Q: What does DFT (r2SCAN) give for Cu substituting for Rh (site 2 of 3) in Ru11Rh3 [P3m1] (11.1% Cu) (remark: doubtful: the differences between the cells may be largely numerical noise or rounding)?
A: The density of states N(E) averaged over approximately E_F ± 0.4 eV is 0.919 states/eV per atom.

Q: What does DFT (PBEsol) give for a neutral Pd vacancy (next to 8 Pd and 4 Ti) in TiMnPd6 [P4/mmm] (32-atom cell)?
A: The density of states N(E) averaged over approximately E_F ± 0.4 eV is 0.708 states/eV per atom, the near-E_F spin polarization is 12.68 %, the total magnetic moment per cell is 16.75 μB and the maximum site-projected spin moment is 3.871 μB.

Q: What does r²SCAN+SOC give for Pt₈PdAl₂ [C2/m]?
A: The density of states N(E) averaged over approximately E_F ± 0.4 eV is 0.667 states/eV per atom.

Task: estimate the DFT (r2SCAN) result for NbNiSi [P4/nmm].
Answer: density of states N(E) averaged over approximately E_F ± 0.4 eV 0.662 states/eV per atom

Q: What does r²SCAN+rVV10 give for Mn₄AuC₂As [P6̄m2]?
A: The density of states N(E) averaged over approximately E_F ± 0.4 eV is 0.417 states/eV per atom, the near-E_F spin polarization is -15.50 % and the maximum site-projected spin moment is 2.711 μB.

Task: estimate the AM05 result for Rh₂Pd [I4/mmm].
Answer: density of states N(E) averaged over approximately E_F ± 0.4 eV 1.647 states/eV per atom

Task: estimate the OFR2 result for neutral V_N in Z-phase NbCrN (24-atom cell).
Answer: density of states N(E) averaged over approximately E_F ± 0.4 eV 0.461 states/eV per atom

Task: estimate the TM result for a neutral Al vacancy in CrIrAl2 [Fm-3m] (32-atom cell).
Answer: density of states N(E) averaged over approximately E_F ± 0.4 eV 0.260 states/eV per atom, near-E_F spin polarization -19.42 %, total magnetic moment per cell 24.36 μB and maximum site-projected spin moment 2.991 μB

Q: What does DFT (r2SCAN) give for Li4Pt3Si [R32]?
A: The density of states N(E) averaged over approximately E_F ± 0.4 eV is 0.244 states/eV per atom.

Q: What does DFT (PBEsol) give for a neutral Y-on-Ir antisite (4-fold site) in Y4Ir7Ge6 [Im-3m] (34-atom cell)?
A: The density of states N(E) averaged over approximately E_F ± 0.4 eV is 0.370 states/eV per atom.

Q: What does SCAN give for Cu₄SnSiSe₂Te₄ [Cm]?
A: The density of states N(E) averaged over approximately E_F ± 0.4 eV is 0.230 states/eV per atom.

Q: What does DFT (PBEsol) give for Br_Se in Bi₃Te₂Se₂ [C2/m] (10% Br)?
A: The density of states N(E) averaged over approximately E_F ± 0.4 eV is 0.391 states/eV per atom.